Simulation summary

HSE06 ΔSCF on r2SCAN+rVV10 geometries predicts that a surface N atom (bonded to 2 H and Al; accepting 2 H bonds from N, donating an H bond to N; level with the surface's top heavy atom; one of 6 alike) of AlN(10-10) fully covered with Al-NH2 and N-H groups (one NH2 per top Al, one H per top N) (remark: its lab check passed, but had no case like this) has a core-level N 1s binding energy (from the vacuum level, calibrated to one measured line) of 401.88 eV and a core-level N 1s binding-energy shift (relative to the substrate's own line) of 0.94 eV.

PBEsol ΔSCF on r2SCAN+rVV10 geometries predicts that an N atom (in C8H25N4Sn; bonded to 2 C and Sn; one of 2 alike) of reacted Sn(NMe2)4 (turned into C8H25N4Sn (with H from the slab, on Ga and O)) on am-InGaZnO4 with a surface OH concentration of 6.9 per nm² (surface coverage 0.86 nm⁻²) (remark: its lab check passed, but had no case like this; one small patch, and a learned potential made the glass; the surface is metastable, as it has a lower form; other products may be lower) has a core-level N 1s binding energy (from the vacuum level of the adsorbate-free surface, calibrated to one measured line) of 403.38 eV.

r2SCAN ΔSCF on r2SCAN+rVV10 geometries predicts that an N atom (bonded to 2 H, and to 2 Ru of the surface) of intact adsorbed NH2 on Ru(0001) with 1 ML of H in fcc sites (surface coverage 0.99 nm⁻²) (remark: at best metastable, as a reacted form is lower; a bond of the surface opens) has a core-level N 1s binding energy (from the Fermi level, calibrated to one measured line) of 398.11 eV.

r2SCAN ΔSCF on r2SCAN+rVV10 geometries gives a surface N atom (bonded to 2 H and Si, and to Zr of the adsorbate; donating an H bond to N; 0.1 Å above the adsorbate-free surface's top heavy atom; one of 3 alike) beside the adsorbed product of the step N-ZrCl3* + NH3 → N-ZrCl2(NH2)* + HCl (earlier: ZrCl4 binds at N-H and loses Cl as HCl) on (0001) face of beta-Si3N4 bearing 6.0 NH2 and 6.0 NH species per square nanometre (surface coverage 0.67 nm⁻²) (remark: its lab check passed, but had no case like this; the product may have lower forms) a core-level N 1s binding energy (from the vacuum level of the adsorbate-free surface, calibrated to one measured line) of 402.17 eV, a core-level N 1s binding-energy shift (relative to the substrate's own line) of 1.75 eV, an initial-state part of the N 1s shift (relative to the substrate's own line) of 1.10 eV and a final-state (screening) part of the N 1s shift (relative to the substrate's own line) of 0.65 eV.

RPBE ΔSCF on r2SCAN+rVV10 geometries gives an N atom (bonded to 2 C and Ta, and to Si of the surface) of intact adsorbed Ta(NMe2)5 on bare CoSi2(111), ending in a Si-Co-Si trilayer (coverage 0.91 per nm²) (remark: its lab check passed, but had no case like this; at best metastable, as a reacted form is lower) a core-level N 1s binding energy (from the Fermi level, calibrated to one measured line) of 398.99 eV.

HSE06 ΔSCF on r2SCAN+rVV10 geometries predicts that an N atom (in C9H16HfN2; bonded to 2 C and Hf) of the adsorbed product of the step O-Hf(C5H5)(NMe2)2* + H → O-Hf(C5H5)(NMe2)(NMeCH2)* + H2 (earlier: HfCp(NMe2)3 binds at O-H and loses NMe2 as HNMe2) on α-cristobalite SiO2(101) with 4.9 single silanols per nm² (coverage 0.61 per nm²) (remark: its lab check passed, but had no case like this; the product may have lower forms) has a core-level N 1s binding energy (from the vacuum level of the adsorbate-free surface, calibrated to one measured line) of 404.00 eV.

RPBE ΔSCF on r2SCAN+rVV10 geometries predicts that an N atom (in C2H7N, which has no bond to the surface; bonded to H and 2 C) of reacted Sn(NMe2)4 (split into C6H20N3Sn (with H2 from the slab, with no bond to the surface) and C2H7N (with H from the slab, with no bond to the surface)) on (111) face of TiN with a full O adlayer, one-third H-capped, occupying the positions of the missing next N layer (surface coverage 1.08 nm⁻²) (remark: its lab check passed, but had no case like this; an idealized termination; other products may be lower; the hole is probably overscreened in this small cell) has a core-level N 1s binding energy (from the Fermi level, calibrated to one measured line) of 399.74 eV and a core-level N 1s binding-energy shift (relative to the substrate's own line) of 2.52 eV.

PBEsol ΔSCF on r2SCAN+rVV10 geometries predicts that an N atom (in N2; bonded to N, and to Cu of the surface) of reacted N2O (split into N2 (on Cu) and O (on Cu)) on Cu(111) (clean surface) (surface coverage 1.14 nm⁻²) (remark: other products may be lower) has a core-level N 1s binding energy (from the Fermi level, calibrated to one measured line) of 400.60 eV.